Computed values

- HgGa2S2Se2 in C2: PBEsol transverse sound velocity v_t of the polycrystalline aggregate 1.962 km/s, Debye temperature derived from elastic moduli 226.1 K
- Cd3HgSSe2Te in Cm: PET-MAD-S 1.6 (machine-learned potential) transverse sound velocity v_t of the polycrystalline aggregate 1.528 km/s, Debye temperature derived from elastic moduli 165.6 K
- GaAl3As3Sb in Amm2: HISS transverse sound velocity v_t of the polycrystalline aggregate 3.230 km/s, Debye temperature derived from elastic moduli 369.2 K
- Al4N3P in Pm-3m: PBEsol transverse sound velocity v_t of the polycrystalline aggregate 6.604 km/s, Debye temperature derived from elastic moduli 991.8 K
- MgPt2In in Pmm2: PBEsol transverse sound velocity v_t of the polycrystalline aggregate 1.648 km/s, Debye temperature derived from elastic moduli 218.0 K
- AgZn2AlSe2S2 in Fmm2: PET-MAD-S 1.6 (machine-learned potential) transverse sound velocity v_t of the polycrystalline aggregate 2.280 km/s, Debye temperature derived from elastic moduli 271.9 K
- Co4Rh in I4/m: PBEsol transverse sound velocity v_t of the polycrystalline aggregate 3.261 km/s, Debye temperature derived from elastic moduli 484.0 K
- Ga2La2Se3Te in Pm: PET-OMat-S (machine-learned potential) transverse sound velocity v_t of the polycrystalline aggregate 2.287 km/s, Debye temperature derived from elastic moduli 254.3 K
- K3Rb3SSe3Te2 in R3: PET-OMat-S (machine-learned potential) transverse sound velocity v_t of the polycrystalline aggregate 1.413 km/s, Debye temperature derived from elastic moduli 136.7 K
- HfGeSi2O8 in Immm: PBEsol transverse sound velocity v_t of the polycrystalline aggregate 4.651 km/s, Debye temperature derived from elastic moduli 729.8 K
- BiCs2Li4Sb in Pmm2: PBEsol transverse sound velocity v_t of the polycrystalline aggregate 1.550 km/s, Debye temperature derived from elastic moduli 162.0 K
- Rb2Li3I5 in C2/m: PBEsol transverse sound velocity v_t of the polycrystalline aggregate 1.268 km/s, Debye temperature derived from elastic moduli 128.6 K